Simulation summary

Sr4SnS5 in I4/m
functional: hybrid DFT (HSE06)
median photon energy hν for optical transitions: 5.425 eV

černýite (SnCdCu<sub>2</sub>S<sub>4</sub>)
functional: DFT (PBEsol)
remark: doubtful: two programs disagree under PBEsol
median photon energy hν for optical transitions: 3.012 eV

ordered InGaTe<sub>2.5</sub>S<sub>0.5</sub> in Cm, #8
functional: rev-vdW-DF2
median photon energy hν for optical transitions: 2.800 eV
formation energy referenced to the Cmc21 phases of InGaS<sub>3</sub> and InGaTe<sub>3</sub>: 37.66 meV atom⁻¹

orthorhombic perovskite ZrSrO<sub>3</sub> in Pnma, #62
functional: rSCAN
median photon energy hν for optical transitions: 8.891 eV

AgLi<sub>5</sub>O<sub>4</sub> in C2/m, #12
functional: N12-SX
median photon energy hν for optical transitions: 6.678 eV

Ag<sub>3</sub>PSe<sub>4</sub> in I-42m, #121
functional: hybrid DFT (HSE06)
median photon energy hν for optical transitions: 5.265 eV

SrBaGeS<sub>4</sub> in P2<sub>1</sub>/m, #11
functional: hybrid DFT (HSE06)
median photon energy hν for optical transitions: 7.580 eV

MoYN<sub>3</sub> in C2/c, #15
functional: DSH
median photon energy hν for optical transitions: 6.355 eV

ordered Zn<sub>0.5</sub>Cd<sub>0.5</sub>Se in Pmn2<sub>1</sub>, #31
functional: B1WC
median photon energy hν for optical transitions: 5.814 eV

Sn<sub>2</sub>O<sub>3</sub> in R-3, #148
functional: rev-vdW-DF2
median photon energy hν for optical transitions: 5.625 eV

Na<sub>2</sub>RaSiS<sub>4</sub> in I-42m, #121
functional: DFT (PBEsol)
median photon energy hν for optical transitions: 6.502 eV

Sc2TaNbO8 in P2
functional: mBJ
median photon energy hν for optical transitions: 8.163 eV

BaN3Cl in P21/m
functional: RS-DDH
median photon energy hν for optical transitions: 10.98 eV

ordered Cu<sub>2</sub>ZnSi<sub>0.5</sub>Ge<sub>0.5</sub>Se<sub>4</sub> in Amm2, #38
functional: DFT (r2SCAN)
median photon energy hν for optical transitions: 4.155 eV
formation energy referenced to the I-42m phases of Cu<sub>2</sub>ZnGeSe<sub>4</sub> and Cu<sub>2</sub>ZnSiSe<sub>4</sub>: 0.899 meV atom⁻¹

Hf2TiS3Se3 in R3
functional: CAM-B3LYP
median photon energy hν for optical transitions: 7.276 eV

Ag<sub>3</sub>FrS<sub>2</sub> in P-3m1, #164
functional: hybrid DFT (HSE06)
median photon energy hν for optical transitions: 6.228 eV

BaSiS<sub>3</sub> in C2/m, #12
functional: mTASK
median photon energy hν for optical transitions: 9.136 eV

SnFe<sub>2</sub>Zr in Fm-3m, #225
functional: B1WC
median photon energy hν for optical transitions: 3.542 eV

ordered Hf<sub>0.5</sub>Zr<sub>0.5</sub>S<sub>2</sub> in C2/c, #15
functional: r2SCAN+D3(BJ)
median photon energy hν for optical transitions: 4.817 eV

TiCdTl<sub>2</sub>O<sub>4</sub> in I-4, #82
functional: BEEF-vdW
median photon energy hν for optical transitions: 5.633 eV

ordered BeSiSb<sub>0.5</sub>As<sub>1.5</sub> in C2, #5
functional: GW (G0W0@r2SCAN)
median photon energy hν for optical transitions: 4.942 eV

AlBaSiH in P3m1, #156
functional: hybrid DFT (HSE06)
median photon energy hν for optical transitions: 3.565 eV

pyrite-type SiN<sub>2</sub>
functional: rSCAN
median photon energy hν for optical transitions: 11.29 eV

CuRb<sub>5</sub>O<sub>2</sub>Te in P4/mmm, #123
functional: DFT (PBEsol)
median photon energy hν for optical transitions: 5.178 eV